Calculated properties

[HSE06 hybrid DFT] cubic Al3InAs4 (P-43m), indium-site barium, an ordered alloy: minimum Ba–As interatomic distance in charge state +2 = 3.03 angstrom, displacement of Ba from the lattice site in charge state +2 = 0.88 angstrom, minimum Ba–As interatomic distance in charge state +1 = 2.92 angstrom, displacement of Ba from the lattice site in charge state +1 = 0.84 angstrom, minimum Ba–As interatomic distance in charge state 0 = 2.92 angstrom, displacement of Ba from the lattice site in charge state 0 = 0.72 angstrom